Calculated properties

Pt4Ni (C2/m, No. 12) | r2SCAN | bulk modulus K: 248 GPa
In2Zn2N3 (P-3m1, No. 164) | r2SCAN | bulk modulus K: 115 GPa
Zr16N17 (R-3m) | r2SCAN | bulk modulus K: 243 GPa
AlK2ICl4 (Pbcm, No. 57) | r2SCAN+rVV10 | bulk modulus K: 11 GPa
Zr2N2Te (P42/nmc) | r2SCAN | bulk modulus K: 119 GPa
Zn4Cd3Cu2GeS10 (Pmm2, No. 25) | r2SCAN+rVV10 | bulk modulus K: 74 GPa
Sn5Mg2Te8 (P-3m1, No. 164) | r2SCAN | bulk modulus K: 22 GPa
Ti4Ga2C3 (R-3m) | r2SCAN | bulk modulus K: 158 GPa
VMgO2 (R-3m, No. 166) | r2SCAN+U+rVV10 | bulk modulus K: 179 GPa
Cu4ScIn3Si4S16 (P-4) | r2SCAN | bulk modulus K: 47 GPa
NaBiSn3P6O24 (R3, No. 146) | r2SCAN+rVV10 | bulk modulus K: 67 GPa
Zn4Ir7Ge6 (Im-3m, No. 229) | r2SCAN | bulk modulus K: 197 GPa
GaPtSe (P21/c, No. 14) | r2SCAN | bulk modulus K: 120 GPa
Ti2YCeLa2O10 (Pm, No. 6) | PBEsol | bulk modulus K: 124 GPa
verneite (Al2Ca3Na2F14) | r2SCAN | bulk modulus K: 62 GPa
NbRuNa2O6 (Imma, No. 74) | r2SCAN | bulk modulus K: 120 GPa
Hf2Te (C2/m, No. 12) | r2SCAN | bulk modulus K: 85 GPa
NbLi3S4 (I41/amd, No. 141) | r2SCAN+rVV10 | bulk modulus K: 49 GPa
Cu2V4O9 (C2/c) | r2SCAN+U | bulk modulus K: 120 GPa
α-bismuth tin oxide (Cc, No. 9) | r2SCAN | bulk modulus K: 117 GPa
magnesium silicon arsenide (MgSiAs2) (Pna21, No. 33) | r2SCAN | bulk modulus K: 65 GPa
La2Cu6Ti7TaO24 (R-3) | r2SCAN | bulk modulus K: 220 GPa
Re2MgN4 (Pnnm, No. 58) | r2SCAN | bulk modulus K: 215 GPa
Nb12Sn7O44 (P-1, No. 2) | r2SCAN | bulk modulus K: 139 GPa